compound  symmetry  system  method  remark  result
Heusler MnCo2Sn  -  Fe-on-Co substitution, 1 in every 16 substituted  optPBE-vdW  -  D(E) averaged from about 0.4 eV below to about 0.4 eV above E_F 0.494 states/eV per atom; total spin magnetic moment of the cell 39.19 Bohr magnetons; largest on-site spin moment 3.115 Bohr magnetons
CdGaAsS  R3m  (11-20)-oriented surface, film 12.1 angstroms in thickness  PET-MAD-S 1.6 (machine-learned potential)  -  surface energy γ 0.54 J m-2
KLaFe2O6  P4/mmm  neutral La-on-K antisite, 40-atom simulation cell  DFT-r2SCAN  -  average displacement of first-nearest-neighbor atoms away from the defect site -0.089 Å; maximum displacement of a host atom from its unrelaxed position 0.120 Å
cobalt metal  -  (0001)-oriented slab, thickness of about 15 Å, with substitution of the outermost Co by Cu  DFT-r2SCAN  -  work function φ 4.78 eV
NiSeS  P213  -  DFT-r2SCAN  -  V/N 16.0 Å3/atom
Ba3CaRh2O9  P-3m1  -  HSEsol  -  D(E) averaged from about 0.4 eV below to about 0.4 eV above E_F 0.162 states/eV per atom; spin polarisation near the Fermi level -100 %; largest on-site spin moment 1.014 Bohr magnetons
OsSi  Pm-3m  -  vdW-DF-cx  -  D(E) averaged from about 0.4 eV below to about 0.4 eV above E_F 0.155 states/eV per atom
Zn2Pt19Ag15  Cm  far configuration  DFT-r2SCAN  -  D(E) averaged from about 0.4 eV below to about 0.4 eV above E_F 0.665 states/eV per atom
SrPdSn3  I4mm  Ba-on-Sr substitution, 1 in every 5 substituted  BEEF-vdW  doubtful: it includes the strain energy of another functional's geometry  substitutional energy -0.43 eV
In5Ga3P6As2  Pm  neutral vacancy on the P sublattice (site 1 of 6), 32-atom supercell, referenced to the pure elements  DFT-HSE06  doubtful: it includes the strain energy of another functional's geometry  energy of formation 2.50 eV
Sr2LaRh4Sb3  P-4m2  neutral vacancy on the Sr sublattice, 30-atom supercell, referenced to the pure elements  OFR2  doubtful: it includes the strain energy of another functional's geometry  energy of formation 2.85 eV
Fe5Al3  Im-3m  neutral vacancy on the Fe sublattice (next to 8 Fe), 32-site supercell, μ_Al at the Al-rich limit  PET-OMat-S (machine-learned potential)  -  energy of formation 1.40 eV
Cd5SSe4  I-4  (100)-oriented surface, film 14.3 angstroms in thickness  HISS  -  calculated band-gap energy 1.77 eV
WMoS3Se  Pmc21  two-dimensional structure, 1L  optB88-vdW  doubtful  ionization potential (IP) 6.10 eV
Y4SiSe3  I4/mmm  -  r2SCAN+SOC  -  D(E) averaged from about 0.4 eV below to about 0.4 eV above E_F 0.328 states/eV per atom
Fe5Pt4Pd  P4/mmm  (110)-oriented surface, film 7.6 angstroms in thickness  DFT-PBEsol  -  D(E) averaged from about 0.2 eV below to about 0.2 eV above E_F 1.092 states/eV per atom; spin polarisation near the Fermi level -53.41 %; largest on-site spin moment 3.158 Bohr magnetons